Computed values

TiB2 (P6/mmm), osmium dopant on a titanium site by optB86b-vdW on r2SCAN geometries (remark: not checked against measurements; may not be converged with the cell's size) → dissolution energy of Os with elemental bulk Os and Ti as reference states 4.46 eV
Re (P63/mmc), C trapped at a vacancy, C next to 5 Re, including the vacancy's formation, C taken from CH4 with release of H2 by r2SCAN meta-GGA (remark: not checked against measurements) → heat of solution without zero-point correction 4.14 eV, E_sol (with ZPE) 3.59 eV
NbC (Fm-3m), magnesium dopant on a niobium site by optB86b-vdW on r2SCAN geometries (remark: not checked against measurements) → dissolution energy of Mg with elemental bulk Mg and Nb as reference states 1.83 eV
AlTiN2 (I41/amd), tantalum dopant on a titanium site, an ordered alloy by r2SCAN meta-GGA (remark: not checked against measurements) → dissolution energy of Ta with elemental bulk Ta and Ti as reference states 1.85 eV